Computed values

Task: estimate the PET-MAD-S 1.6 (machine-learned potential) result for As4Ga4In3Sb3 in #160.
Answer: volume 27.8 Å³/atom

Task: estimate the PBEsol result for CGaNbZr in #187.
Answer: volume 15.2 Å³/atom

Task: estimate the PBEsol result for molybdenum diphosphide (MoP2) in #205.
Answer: density of states within about 0.4 eV of the Fermi level 0.924 states/eV per atom, spin polarisation near the Fermi level 27.07 %, largest spin moment on one atom 1.304 μB and energy relative to the Cmc21 structure 856.8 meV/atom

Q: What does PBEsol give for GaAl4P4As in I-4?
A: The elastic constant C13 is 62.66 GPa, the elastic constant C33 is 124.7 GPa, the elastic constant C44 is 59.08 GPa, the Poisson's ratio (Hill average) is 0.269, the Vickers hardness (empirical estimate) is 6.890 GPa and the longitudinal speed of sound in a polycrystal is 6.937 km/s.

Task: estimate the PET-OMat-S (machine-learned potential) result for FeHf3Ni2 in #123.
Answer: volume 15.8 Å³/atom

Task: estimate the LDA result for BiHf2SbTi2 in #107.
Answer: density of states within about 0.2 eV of the Fermi level 0.579 states/eV per atom

Q: What does PBEsol give for OSZn2 in #59?
A: The density is 5.582 g/cm³, the mean distance to the nearest neighbour is 2.087 Å, the lattice constant a is 3.503 Å, the lattice constant b is 4.056 Å, the lattice constant c is 7.486 Å and the mean distance from the Zn site to its first shell of neighbours is 2.054 Å.

Task: estimate the r²SCAN result for Ag2Al9Cu4 in #12 (uniaxially strained by +1.5% along [010], zero transverse strain).
Answer: mean distance to the nearest neighbour 2.631 Å, shortest distance from Cu to its first shell of neighbours 2.584 Å and longest distance from Cu to its first shell of neighbours 2.959 Å